DFT results

Crystal; Space group; Case; Theory; Remark; Result
bare TiN(100); -; "reaction RuCp2 → C10H9Ru* + H* (by C-H scission, with the H going to the surface's N; RuCp2 = bis(cyclopentadienyl)ruthenium) at a full inhibitor layer of aniline (bound by aniline → C6H6N* + ½ H2; 4.5 per nm²), 1.78 nm² cell"; optB88-vdW//r2SCAN+rVV10; "not checked against measurements; from a constrained structure, not a true saddle"; "transition-state energy (relative to the separated reactants) 4.24 eV; shift of the transition-state energy by the inhibitor (inhibited less uninhibited surface, each at its best site) 3.93 eV"
bare TaC(100); -; "surface Ta atom (bonded to 6 C; 2.3 Å below the surface's top heavy atom; one of 13 alike)"; r2SCAN ΔSCF on r2SCAN+rVV10 geometries; its lab check passed, but had no case like this; "core-level Ta 4f7/2 binding-energy shift (relative to the substrate's own line) -0.16 eV; initial-state part of the Ta 4f7/2 shift (relative to the substrate's own line) -0.09 eV; final-state (screening) part of the Ta 4f7/2 shift (relative to the substrate's own line) -0.07 eV"
InGaZnO4 (IGZO); P2/m, no. 10; N_O–Va_In complex, Ga and Zn ordered in rows, charge 0, spin 1, on the In site with 6 O at a mean 2.19 Å and the O site with 1 Ga and 3 In at a mean 2.15 Å, about C1 symmetry, nucleus: In with 5 O at 2.09 to 2.26 Å and 1 N at 2.45 Å, 2.45 Å from the atom with the most spin; hybrid DFT (HSE06); the isotropic part lacks core polarization; "isotropic ¹¹⁵In hyperfine coupling a 98.9 MHz; axial ¹¹⁵In hyperfine coupling b (A∥ = a + 2b) 10.6 MHz"
2×1-reconstructed Si(001), otherwise H-terminated; -; reaction SnH4(g) → SnH3* + H* (dissociative adsorption) at the two atoms of one dimer (bare Ge and bare Ge), A = 2.36 nm² per surface cell; HSE06-D3(BJ)//r2SCAN+rVV10; r2SCAN+rVV10 missed its lab check on barriers; "activation barrier (from the adsorbed state) 0.14 eV; transition-state energy (relative to the separated reactants) -0.47 eV; reverse barrier 1.85 eV"
(101)-oriented α-cristobalite SiO2 with a single-silanol surface concentration of 4.9 × 10¹⁴ cm⁻²; -; "O atom (in Cl2HMoO2; bonded to Mo) of the adsorbed product of the step O-MoOCl3* + H2O → O-MoOCl2(OH)* + HCl (earlier: MoOCl4 binds at O-H and loses Cl as HCl), adsorbed at a surface density of 0.61 × 10¹⁴ per cm²"; HSE06 ΔSCF on r2SCAN+rVV10 geometries; "its lab check passed, but had no case like this; the product may have lower forms"; "core-level O 1s binding energy (from the vacuum level of the adsorbate-free surface, calibrated to one measured line) 537.81 eV; core-level O 1s binding-energy shift (relative to the substrate's own line) -0.15 eV"
Mn at the Σ5 (310)[001] symmetric tilt grain boundary in fcc Rh; -; substituting on the most open Rh site, one solute atom per 0.91 nm²; DFT (r2SCAN); this method missed its lab check; segregation energy from a substitutional site in bulk Rh (negative if bound) -0.15 eV
glassy Si2N2O; -; one N2 molecule; transition-state theory on PBE0-D3(BJ) on r2SCAN+rVV10 geometries; "not checked against measurements; a learned potential made the glass; for the intact gas, which may also react with the glass; uncertain by an order of magnitude or more; a real film may be far more permeable"; "log10 of the permeability in mol/(m s Pa) (dilute gas, 25 °C, median over 5 cells) -91.5; log10 of the permeability in mol/(m s Pa) (dilute gas, 200 °C, median over 5 cells) -63.4; log10 of the permeability in mol/(m s Pa) (dilute gas, 400 °C, median over 5 cells) -49.1; log10 of the permeability in mol/(m s Pa) (dilute gas, 900 °C, median over 5 cells) -34.6"
Cl2 adsorbed on Si(111), with one H on each top Si atom; -; coverage 0.87 per nm², reacted: split into 2 × Cl (on Si), 1 Cl-Cl bond opened; HSE06-D3//r2SCAN+rVV10; "not checked against measurements; other products may be lower"; reactive adsorption energy from the gas (negative if exothermic) -2.54 eV
gaseous ZrF(NH2); -; name: amidofluorozirconium; ωB97X-D3(BJ); a ground state's spin is unsure; "Hirshfeld charge on the Zr atom 0.49 e; Hirshfeld charge on the F atom -0.31 e; Hirshfeld charge on the amido ligand -0.19 e; Hirshfeld spin population on the Zr atom 1.94; Hirshfeld spin population on the F atom 0.02; Hirshfeld spin population on the amido ligand 0.03"
reaction Ru(CH3C(CH2)C(CH2)CH2)(CO)3* → Ru(CO)3* + CH3C(CH2)C(CH2)CH2* on Ru/Si-terminated CsCl-type RuSi(110); -; -; harmonic transition-state theory on rev-vdW-DF2; this method missed its lab check on barriers; "log10 of the forward rate constant in s⁻¹ (200 °C) 5.3; log10 of the forward rate constant in s⁻¹ (300 °C) 6.8; log10 of the forward rate constant in s⁻¹ (400 °C) 7.8; log10 of the backward rate constant in s⁻¹ (300 °C, per site at unit coverages) 5.5"
CH2CCHCCH2* → CH2CCHCCH* + H* on Mo(111); -; -; non-spin-polarized r2SCAN+rVV10//rev-vdW-DF2; "the same calculation in rev-vdW-DF2 missed its lab check; these minima needn't be the lowest"; "forward barrier from the local minimum just before the transition state 0.122 eV; reverse barrier from the local minimum just after the transition state 0.298 eV"
solid C3H6Cl6Si3 (SMILES Cl[Si]1(Cl)C[Si](Cl)(Cl)C[Si](Cl)(Cl)C1); -; 2 formula units per primitive cell of the P-1 molecular crystal; rev-vdW-DF2; this method missed its lab check on differences between like compounds; change in zero-point energy on sublimation -2.1 kJ/mol
4-formula-unit perovskite SrTiO3 cell containing 1 Al and 1 Ta in place of Ti atoms; -; lowest arrangement found, stress-free, space group P4/m, pseudocubic axes a ≤ b ≤ c, single domain at 0 K and fixed strain; r2SCAN+rVV10 with PBEsol's Born charges and ε∞; "this method missed its lab check; functionals disagree over twofold along one direction; omits the quantum motion that keeps real SrTiO3 non-polar"; "mean static permittivity 99.1; static permittivity along a 60.9; static permittivity along b 60.9; static permittivity along c 176"
clean Ru(0001) surface; -; "surface Ru atom (bonded to H and 9 Ru, and to Si of the adsorbate; 0.1 Å above the adsorbate-free surface's top heavy atom; one of 6 alike) beside reacted trisilylamine (split into H6NSi3 (on Ru) and 3 × H (on Ru)), adsorbed at a surface density of 0.99 × 10¹⁴ per cm²"; r2SCAN on r2SCAN+rVV10 geometries; other products may be lower; "Bader charge of Ru (ground state) -0.21 e; Bader charge of Ru (with the core hole, counting its charge) -0.49 e; range of the initial-state Ru 3d5/2 shifts over the like atoms (highest less lowest) 0.13 eV"
polar orthorhombic (Pca21) HfO2 with Ti on 12.5% of the cation sites; -; stress-free, one quasi-random Hf28Ti4O64 cell; r2SCAN+rVV10; not checked against measurements; "Hill bulk modulus 196 GPa; Hill shear modulus 113 GPa"
3C-silicon carbide; F-43m, no. 216; N_C–Va_C complex, most stable configuration of each charge state; DD-r2SCAN; not checked against measurements; "relaxation volume (charge +1, Fermi level at the valence band top) -5.0 Å³; relaxation volume (charge +1, Fermi level at the conduction band bottom) -5.3 Å³; slope of the formation energy with tensile biaxial strain in the (001) plane (charge +1, Fermi level at the valence band top, minimum over orientations) -30 meV/%; slope of the formation energy with tensile biaxial strain in the (001) plane (charge +1, Fermi level at the valence band top, maximum over orientations) 352 meV/%; slope of the formation energy with tensile strain under uniaxial stress along [110] (charge +1, Fermi level at the valence band top, minimum over orientations) -35 meV/%; slope of the formation energy with tensile strain under uniaxial stress along [110] (charge +1, Fermi level at the valence band top, maximum over orientations) 196 meV/%"